Calculated properties

Formula; System; Functional; Remark; Log10 of the net rate per site in s⁻¹, ignoring competing reactions (250 °C); Log10 of the net rate per site in s⁻¹, ignoring competing reactions (400 °C); Log10 of the net rate per site in s⁻¹, ignoring competing reactions (550 °C)
bare Cu(111) slab; "reaction MoCl5 → MoCl4* + Cl* at a full inhibitor layer of acetic acid (bound by AcOH → C2H3O2* + ½ H2; 6.7 per nm²), surface cell area 1.48 nm², p = 10 Pa"; transition-state theory on optB88-vdW//r2SCAN+rVV10; "not checked against measurements; the adsorbed precursor is ionized, so this holds only at about one per cell; the inhibitors move aside, over an unknown barrier; the product can fall back, so it assumes a further step that takes 1 s; with estimated vibrations"; -5.7; -7.4; -8.5
amorphous Si3N4 with 4.3 NH2 and 4.3 NH per 100 Å² of surface; "reaction [C6H5S]* + MoO2Cl2 → Cl* + [C6H5S]MoO2Cl at a full inhibitor layer of benzenethiol (bound by PhSH + NH2* → C6H5S* + NH3; 3.4 per nm²), less one molecule per cell,, surface cell area 1.16 nm², p = 10 Pa"; transition-state theory on HSE06-D3(BJ)//r2SCAN+rVV10; "not checked against measurements; its edge-sharing tetrahedra may be unusually reactive; one patch of a glass that a learned potential made; the slab has a lower form; with estimated vibrations"; -9.9; -7.7; -6.3